Calculated properties

rev-vdW-DF2 run on reaction Al(acac)(CH3)2* → Al(acac)(CH3)* + CH3* on Al/Co-terminated CoAl(110), acac: acetylacetonate (remark: this method puts whole depositions too far uphill; the program warned about an electronic state) finished: surface reaction energy ΔE, each adsorbate in its own cell = -0.42 eV